- half-Heusler TaIrSn: DFT-LDA mean long-wavelength refractive index 4.325, Δn (n$_{e}$ − n$_{o}$) 0.000
- monoclinic Ac1 Lu1 O3 (#8): DFT (PBEsol) mean long-wavelength refractive index 2.158